First-principles data

Q: What does r2SCAN give for a Fe_Cu center (site 2 of 3) in orthorhombic Ca2Cu4AlGe3 (C222, orthorhombic) (1 in 12) (remark: doubtful)?
A: The net spin magnetization integrated over the cell is 2.735 μ_B.

Q: What does PBEsol give for a Se_N center in cubic CuBC4N4 (P-43m, cubic) (12.5% Se)?
A: The net spin magnetization integrated over the cell is 1 μ_B and the largest on-site spin moment is 0.323 μ_B.